DFT results

## SrCa2Au2 [P4/mbm]
r²SCAN results
EFG V_zz (Sr): 3.54 ×10²¹ V/m²
electric field gradient asymmetry η at the strontium nucleus: 0.00
magnitude of C_Q(Sr): 26.1 MHz
highest ν_NQR(Sr): 4.35 MHz
EFG V_zz (Ca): 1.88 ×10²¹ V/m²
electric field gradient asymmetry η at the calcium nucleus: 0.39

## Bi1 S1 [Pnma]
r²SCAN+rVV10 results
E above hull: 117 meV/atom
atomization energy per atom: 3.07 eV/atom
density: 7.27 g/cc
ΔE_f with SOC: -0.183 eV/atom
experiment: Bi1 S1 (phase not stated): density 7.7 g/cm³

## Cu2 Mg1 Si2 Sr1 [P-3m1]
r²SCAN results
ΔE_f: -0.3 eV/atom

## RhSCl [P3m1]
r²SCAN results
r2SCAN band gap without spin-orbit coupling: 1.49 eV

## Fe1 Gd1 O4 [I41/amd]
r²SCAN+U results
effective valence band density of states (300 K): 2.3e+19 per cm³
splitting between the top valence band and the next same-spin band: 0.57 eV
depth of the opposite-spin valence-band top below the VBM: 1.14 eV

## O12 P4 Sn1 [C2/c], Mössbauer hyperfine parameters of 119Sn
r²SCAN results
chemical isomer shift of tin relative to SnO2 or CaSnO3: -0.28 mm/s
tin quadrupole splitting Δ: 0.82 mm/s
EFG V_zz (Sn): -9.26 ×10²¹ V/m²
electric field gradient asymmetry η at the tin nucleus: 0.68

## O6 Sb1 Sr2 Zn1 [R-3], Mössbauer hyperfine parameters of 121Sb
r²SCAN results
isomer shift at Sb nuclei (InSb standard): 8.12 mm/s
quadrupole coupling eQV_zz at the Sb site: -0.51 mm/s
EFG V_zz (Sb): 1.15 ×10²¹ V/m²
electric field gradient asymmetry η at the antimony nucleus: 0.00

## Br6 Ge1 K2 Sn1 [R3]
r²SCAN+rVV10 shifted to the HSE06 gap results
refractive index perpendicular to the c axis at 589 nm: 2.40
refractive index n_c at 589 nm: 2.36